Computed values

FePtNi2 [I-4m2], (100) surface, 7.3 Å film by r2SCAN -> work function 4.80 eV
ordered Cd0.75Hg0.25Se [#8] by PBEsol -> average volume per atom 28.3 Å³ per atom
Co5Mn2 [#12] by SOGGA -> net magnetic moment μ 1.11 μB per atom
SnIrCa [#157], neutral Ir vacancy (V_Ir) (next to 6 Ca and 3 Sn), 27-atom cell, chemical potentials of the pure elements by BEEF-vdW (remark: doubtful: it includes the strain energy of another functional's geometry) -> formation energy 0.57 eV
Ruddlesden-Popper Sr2TiO4 [I4/mmm], Co substituting for Ti, 1 in 5 by PBEsol -> ΔE_sub 7.00 eV
SnTi2In3O6 [#12] by MACE-MPA-0 (machine-learned potential) -> formation energy from the elements -1.49 eV per atom
NpCo2Si2 [I4/mmm], Ge substituting for Si, 1 in 10 by PBEsol (remark: not the ground state) -> mean density of states in a window of roughly ±0.4 eV centred on EF 1.686 states/eV per atom, DOS spin polarization near EF 61.69 %, net spin magnetic moment per cell 18.94 μB, max. atomic spin moment ms 3.162 μB
CuRh5 [#123] by r2SCAN -> formation energy from the elements 0.04 eV per atom
TiHfSe2Te2 [#156], I-on-Te substitution (I_Te) (site 2 of 4), 1 of 12 replaced by r²SCAN+D3(BJ) -> ΔE_sub -0.41 eV
LaSc5Rh4 [P4/mmm] by r²SCAN+SOC -> mean density of states in a window of roughly ±0.4 eV centred on EF 0.597 states/eV per atom
NiPtSr2O6 [#148], (11-20) face, 8.3 Å thick film by r2SCAN -> avg. NN distance rNN 2.000 angstrom, vertical distance between the film's topmost and bottommost nuclei 7.913 angstrom, shortest nearest-neighbor distance 1.737 angstrom
La3PSe2 [#71], neutral P-on-Se antisite (P_Se), 30-atom cell, chemical potentials of the pure elements by r²SCAN+SOC (remark: doubtful: it includes the strain energy of another functional's geometry) -> formation energy 0.71 eV